Calculated properties

We ran HSE06 on r2SCAN geometries on the B primary knock-on atom (PKA) in BN (hexagonal BN structure, bonded to 3 N, 192-atom cell at 0 K, at r2SCAN+rVV10's lattice, kicked about 3° off [11-20], 33° from pointing at a bonded neighbour, on a line that passes 0.1 Å from the B atom 2.5 Å ahead, one trajectory after a recoil of 81 eV) (remark: not checked against measurements) and found that its maximum potential energy along the trajectory relative to the perfect crystal is 57.21 eV.
We ran DFT (r2SCAN) on the In primary knock-on atom (PKA) in InGaAs$_2$ (CuAu-type ordered zincblende, As_4 first-neighbour shell, 144 atoms, T = 0 K, direction [-0.48 -0.73 1] at 14° to the closest bond, passing 0.6 Å from the As atom 2.5 Å ahead, one MD run with a 10.9 eV recoil) (remark: not checked against measurements) and found that its maximum potential energy along the trajectory relative to the perfect crystal is 9.18 eV.